aqueous equilibrium [NbF5(OH)]⁻ + HF ⇌ [NbF6(H2O)]⁻
functional: ωB97M-V/SMD//B3LYP-D4 with 12 explicit outer waters
remark: not checked against measurements, and ωB97M-V/SMD's mean absolute error on binding constants is 1.8 log units
log10(K_eq) at T = 25 °C: 0.7
standard Gibbs energy of reaction (Δ_rG°) at 25 °C: -4.3 kJ mol⁻¹